Simulation summary

Task: estimate the AM05+SOC result for Ir substituting for Mg in chalcopyrite MgSiP2 (I-42d) (1 in 10) (remark: doubtful).
Answer: net spin moment of the cell 0.298 μB, largest spin moment on one atom 0.094 μB and largest orbital moment on one atom, in size 0.029 μB

Task: estimate the DFT (PBEsol) result for orthorhombic La4PtNiPd2 (Pmm2).
Answer: calculated band gap 0.00 eV